Calculated properties

DFT-PBEsol gives Sb_Pd⁰ (6-fold site) in BaPd6Sb4 in P-6m2 (cell size N_atoms = 33) a mean density of states in a window of roughly ±0.4 eV centred on E_F of 0.411 states/eV per atom.